Formula, System, Method, Remark, Result
the gas-phase ion-pair formation e⁻ + Mg(OH)(OEt) → Mg(OH)⁻ + OEt⁺ (rearranged) + e⁻, -, CCSD(T)//ωB97X-D3(BJ), not checked against measurements, thermochemical threshold at 0 K 9.31 eV
bare Cu(111) versus amorphous SiO2 with 4.1 OH per nm², "initial uptake of (cyclopentadienyl)tris(dimethylamido)hafnium after the inhibitor pyridine (100 Pa; a full layer wherever it stays), precursor at 10 Pa", transition-state theory on optB88-vdW//r²SCAN+rVV10 (no better than guessing on published processes), "r2SCAN+rVV10 missed its lab check on sticking probabilities; first steps on ideal surfaces, not a film's selectivity; one patch of a glass that a learned potential made; the slab has a lower form; this approach missed its lab check on selectivity; uptake on Cu(111) is rough", log10(R_Cu(111)/R_SiO2) for uptake at 150 °C -0.1; log10(R_Cu(111)/R_SiO2) for uptake at 250 °C -0.8; log10(R_Cu(111)/R_SiO2) for uptake at 350 °C -1.6